Calculated properties

tetragonal MnAu<sub>12</sub>Cu<sub>3</sub> (P4/mmm), neutral Cu on the Au site (site 1 of 5), 32 atoms per supercell by PBEsol (remark: doubtful) -> density of states within about 0.4 eV of the Fermi level 0.368 states/eV per atom
tetragonal Ni<sub>4</sub>Au<sub>3</sub> (100) surface (I4/mmm), film thickness 5.5 Å by PBEsol -> calculated band gap 0.00 eV
tetragonal Ti<sub>5</sub>CrRh<sub>4</sub> (110) surface (P4/mmm), film thickness 8.4 Å by PBEsol -> surface energy 2.27 J/m2
B2 PdCu, substitutional Ta on the Cu site, 1-in-16 replacement by r2SCAN -> substitution energy -1.95 eV